L12 Ni<sub>3</sub>Ti (111) (Pm-3m, no. 221), 8.2 Å slab | PBEsol | density of states within about 0.2 eV of the Fermi level 0.926 states/eV per atom
4H-SiC (P63mc), (10-10) surface, 8.0 Å film, hydrogen-capped | LDA | surface energy relative to the bulk and H2 molecules -0.293 J/m²
platinum silicide (PtSi), (010) slab, around 7 Å in thickness | LDA | work function 5.04 eV
Mo<sub>3</sub>W (010) (Cmmm, no. 65), 4.4 Å slab | EAM (force field) | surface energy 2.26 J/m²
TlSe-type InTe<sub>2</sub>Tl | PBEsol (remark: doubtful: the cell's symmetry or starting geometry may have kept it from a lower structure) | density of states within about 0.2 eV of the Fermi level 0.343 states/eV per atom
scheelite lanthanum niobate, Ba<sub>La</sub> center, 1 in every 4 substituted | MACE-MPA-0 (machine-learned potential) | substitution energy 3.39 eV
Ge<sub>3</sub>TaTi<sub>2</sub> (P2/c, no. 13) | PBEsol | energy of formation -0.31 eV per atom
NbRu<sub>2</sub>Ti (P4/mmm, no. 123) | LDA | density of states within about 0.2 eV of the Fermi level 0.760 states/eV per atom | mean Fermi velocity 3.518 10⁵ m/s
Ge<sub>2</sub>N<sub>2</sub>O (010) (Cmc2<sub>1</sub>, no. 36), 8.8 Å slab | HSE06@PBE | electron affinity 4.57 eV
Ba<sub>4</sub>O<sub>10</sub>PtTi<sub>2</sub> (Cmce, no. 64), Nb<sub>Ti</sub> center, 1 in every 4 substituted | PBE | lattice constant a 5.845 Å | lattice constant b 13.39 Å | lattice constant c 13.58 Å | mean distance from the doped site to its 5 nearest neighbours 1.998 Å | change in volume per atom 2.012 %
half-Heusler PdSnZr (110), 6.7 Å slab | PBE (remark: doubtful: it includes the strain energy of another functional's geometry) | surface energy 1.64 J/m²
hexagonal zinc telluride (11-20) (P6<sub>3</sub>mc, no. 186), 12.8 Å slab | PET-OMat-S+D3(BJ) (machine-learned potential) | surface energy 0.42 J/m² [experiment: ZnTe (F-43m): surface energy 0.56 J/m² ((110) face, fracture energy, fracture experiments)]